[PBEsol] MoTa₅ (Cmmm, no. 65): near-Fermi-level density of states (DOS, window half-width ≈ 0.2 eV) = 1.112 states/eV per atom, Voigt–Reuss–Hill shear modulus = 64.41 GPa, E_Hill = 175.9 GPa, Hill-averaged Poisson ratio = 0.365, v_L (polycrystal) = 4.342 km/s, polycrystalline shear wave velocity = 2.001 km/s
[r2SCAN] V₄NbTa (F4̄3m, no. 216), same cell size and shape as ZrNbV₄: average distance from each atom to its closest neighbor = 2.700 angstrom, mean distance between the tantalum site and the 16 closest atoms = 3.029 angstrom
[PBEsol] Al₄CuIr₂Mo (P4mm, no. 99): wavenumber of the lowest-lying optical phonon at the Brillouin zone centre (negative if imaginary) = 82.26 cm-1
[PBEsol] RuMoTaW (P4mm, no. 99): formation enthalpy = -0.10 eV/atom